Calculated properties

r2SCAN gives LaPd2P2 (space group P4/nmm) a bare intraband plasma frequency ħω_p of 3.85 eV, a smallest principal Drude plasma energy ħω_p of 2.65 eV, a lowest plasmon excitation energy of 16.27 eV, a solar absorptivity of the opaque material of 47 %, a luminous transmittance T_lum for a 10 nm thin film of 33 % and an energy width ΔE of the hyperbolic window of 0.00 eV.
r2SCAN gives tetragonal AlGaFe2 (space group I4/mmm) a bare intraband plasma frequency ħω_p of 4.52 eV, a smallest principal Drude plasma energy ħω_p of 3.61 eV, a lowest plasmon excitation energy of 17.84 eV, a solar absorptivity of the opaque material of 47 %, a luminous transmittance T_lum for a 10 nm thin film of 30 % and an energy width ΔE of the hyperbolic window of 0.00 eV.
r2SCAN gives Ti6Ni16Si7 (space group Fm-3m) a bare intraband plasma frequency ħω_p of 1.95 eV, a lowest plasmon excitation energy of 19.81 eV, a solar absorptivity of the opaque material of 41 %, a luminous transmittance T_lum for a 10 nm thin film of 21 % and a mean ε2 over 800–2500 nm (interband only, no Drude term) of 45.
r2SCAN gives orthorhombic PtCu2Si (space group Immm) a bare intraband plasma frequency ħω_p of 6.89 eV, a smallest principal Drude plasma energy ħω_p of 4.91 eV, a lowest plasmon excitation energy of 18.54 eV, a localized surface plasmon resonance quality factor −ε1/ε2 at 633 nm of 0.22, a solar absorptivity of the opaque material of 35 % and a luminous transmittance T_lum for a 10 nm thin film of 25 %.
r2SCAN predicts that Ca2Pt4GeSi3 (space group P-4m2) has a bare intraband plasma frequency ħω_p of 4.93 eV, a smallest principal Drude plasma energy ħω_p of 2.14 eV, a lowest plasmon excitation energy of 17.89 eV, a localized surface plasmon resonance quality factor −ε1/ε2 at 633 nm of 0.90, a solar absorptivity of the opaque material of 34 % and a luminous transmittance T_lum for a 10 nm thin film of 37 %.
r2SCAN gives hexagonal Bi2RuZr6 (space group P-62m) a bare intraband plasma frequency ħω_p of 2.98 eV, a smallest principal Drude plasma energy ħω_p of 1.88 eV, a lowest plasmon excitation energy of 16.73 eV, a solar absorptivity of the opaque material of 45 %, a luminous transmittance T_lum for a 10 nm thin film of 24 % and an energy width ΔE of the hyperbolic window of 0.00 eV.
r2SCAN+rVV10 gives orthorhombic YLa3Se4 (space group Cmmm) a bare intraband plasma frequency ħω_p of 5.18 eV, a smallest principal Drude plasma energy ħω_p of 5.10 eV, a lowest plasmon excitation energy of 11.54 eV, a localized surface plasmon resonance quality factor −ε1/ε2 at 633 nm of 0.75, a solar absorptivity of the opaque material of 40 % and a luminous transmittance T_lum for a 10 nm thin film of 70 %.
r2SCAN gives orthorhombic Zn8Pt3Sr3 (space group Immm) a bare intraband plasma frequency ħω_p of 4.44 eV, a smallest principal Drude plasma energy ħω_p of 3.56 eV, a lowest plasmon excitation energy of 10.81 eV, a localized surface plasmon resonance quality factor −ε1/ε2 at 633 nm of 0.51, a solar absorptivity of the opaque material of 36 % and a luminous transmittance T_lum for a 10 nm thin film of 34 %.
r2SCAN predicts that PdGaSn (space group F-43m) has a bare intraband plasma frequency ħω_p of 7.49 eV, a lowest plasmon excitation energy of 13.95 eV, a solar absorptivity of the opaque material of 30 %, a luminous transmittance T_lum for a 10 nm thin film of 15 % and a mean ε2 over 800–2500 nm (interband only, no Drude term) of 16.
r2SCAN gives tetragonal AlMoW2 (space group P4_2/mmc) a bare intraband plasma frequency ħω_p of 4.59 eV, a smallest principal Drude plasma energy ħω_p of 4.36 eV, a lowest plasmon excitation energy of 22.09 eV, a solar absorptivity of the opaque material of 40 %, a luminous transmittance T_lum for a 10 nm thin film of 14 % and an energy width ΔE of the hyperbolic window of 0.00 eV.
r2SCAN gives CaIr2Zn3 (space group Cmcm) a bare intraband plasma frequency ħω_p of 4.04 eV, a smallest principal Drude plasma energy ħω_p of 2.86 eV, a lowest plasmon excitation energy of 13.48 eV, a localized surface plasmon resonance quality factor −ε1/ε2 at 633 nm of 0.06, a solar absorptivity of the opaque material of 43 % and a luminous transmittance T_lum for a 10 nm thin film of 36 %.
r2SCAN predicts that tetragonal Ga3In4Sr (space group P4/mmm) has a bare intraband plasma frequency ħω_p of 5.44 eV, a smallest principal Drude plasma energy ħω_p of 3.16 eV, a lowest plasmon excitation energy of 11.67 eV, a localized surface plasmon resonance quality factor −ε1/ε2 at 633 nm of 0.09, a solar absorptivity of the opaque material of 31 % and a luminous transmittance T_lum for a 10 nm thin film of 14 %.